DFT results

Q: What does r²SCAN give for CuMnNiF6 [P42nm]?
A: The maximum site-projected spin moment is 4.510 μ_B.

Experiment gives InN (P63mc) a bulk modulus of 125 GPa (wurtzite, X-ray diffraction).
Task: estimate the GGA-PBE result for wurtzite InN.
Answer: bulk modulus 122 GPa

Task: estimate the EAM (force field) result for rhombohedral Ti-Mo-Co compound Ti<sub>3</sub>Mo<sub>3</sub>Co<sub>7</sub> [R3m] ((11-20) plane strained biaxially by +0.75%).
Answer: energy difference ΔE with respect to the unstrained lattice 1.284 meV atom⁻¹ and average in-plane stress (σ<sub>xx</sub> + σ<sub>yy</sub>)/2 (tensile > 0) 1.976 GPa

Task: estimate the GFN1-xTB (tight binding) result for rhombohedral SnSiGe<sub>2</sub> [R-3m] ((0001) plane strained biaxially by +2.25%).
Answer: cell volume per atom 26 Å^3/atom